{"formula": "ordered BiSbSe0.5S0.5Te2", "sg": "P2/m", "xc": "rVV10", "bulk modulus [GPa]": 34}
{"formula": "TiVZn4 intermetallic", "sg": "P4/mmm", "xc": "MACE-MPA-0 (machine-learned potential)", "bulk modulus [GPa]": 102}
{"formula": "Al7NP3As3", "sg": "R3m", "xc": "DFT (PBEsol)", "bulk modulus [GPa]": 85}
{"formula": "scandium rhodium boride (Sc2Rh6B)", "sg": "Fm-3m", "xc": "HSE06 hybrid DFT", "bulk modulus [GPa]": 219}